[r2SCAN] Mn3SiC in Cmcm: resistivity–mean free path product along the worst axis = 30.5 ×10⁻¹⁶ Ω m², transport spin polarization = 11 %
[r2SCAN] Ag2GaZn in Fm-3m, #225: volume-normalized absorption cross section of a small nanosphere in water (400–700 nm) = 9.2 μm²/μm³, volume-normalized absorption cross section of a small nanosphere in water (700–1350 nm) = 3.4 μm²/μm³
[r2SCAN shifted to the HSE06 gap] LaMg2N4V in Pmn21, #31: index of refraction for a-polarized light (589 nm) = 2.63, refractive index nb at 589 nm = 2.52, refractive index nc at 589 nm = 2.54
[r2SCAN] CoTi3 in Pnma, #62: mean Ti Bader volume = 13.8 Å3, mean Co Bader volume = 20.2 Å3
[r2SCAN+rVV10] Cl2Eu in Pnma, #62: electron DOS mass mde = 0.44 mₑ, effective DOS Nc (T = 300 K) = 7.4e+18 cm^-3, CB1–CB2 separation within the CBM spin channel = 0.50 eV, absolute energy difference between the majority- and minority-spin conduction band edges = 0.50 eV, m*_DOS,h = 39 mₑ, valence-band effective DOS at 300 K = 6.2e+21 cm^-3
[r2SCAN] Cu2F6Ge in P42/mnm, #136: D_calc = 4.66 g/cm3
[HSE06] C16H12Br2N4O in Fdd2: theoretical band gap = 3.79 eV
[r2SCAN+rVV10 shifted to the HSE06 gap] C5H7CdCl2NO2 in P212121: refractive index extrapolated to infinite wavelength = 1.74, electronic part of the relative permittivity (εel) = 3.01, RI at 589 nm = 1.78, birefringence in the long-wavelength limit = 0.263, Δn(589 nm) = 0.298, Abbe number = 25